First-principles data

When orthorhombic NiGe$_2$ (#64) is calculated with DFT-r2SCAN, the net spin moment is 0.00 Bohr magnetons per atom. When orthorhombic Li$_4$SnSe$_4$ (#62) is calculated with r2SCAN+rVV10, the net spin moment is 0.00 Bohr magnetons per atom. We ran DFT-r2SCAN on tetragonal Pr$_2$Co$_2$Si$_2$I (#139) (remark: 4f moments left out) and found that its net spin moment is 0.00 Bohr magnetons per atom. When C49 TiSi$_2$ (#63) is calculated with DFT-PBE, the net spin moment is 0.00 Bohr magnetons per atom.